DFT results

RPBE gives the C54 TiSi2 (131) twin boundary with Mo substituting for Ti (solute coverage 1.37 nm⁻², axes a < b < c) (remark: not checked against measurements; the solute's site lies off the boundary plane) a segregation energy from the same sort of site in bulk TiSi2 (negative if bound) at the most stable site of 0.07 eV.